First-principles data

r²SCAN+SOC run on strontium gold germanide Sr5Au4Ge (space group P4/mmm), (110) slab, 10.6 Å thick layer finished: electronic density of states near the Fermi level (within about 0.2 eV) = 0.591 states/eV per atom
LDA run on Sr-Pt-Al compound Sr2Pt2Al3 (space group C2/m), (001) slab, 12.9 Å thick layer (remark: doubtful) finished: electronic density of states near the Fermi level (within about 0.2 eV) = 0.403 states/eV per atom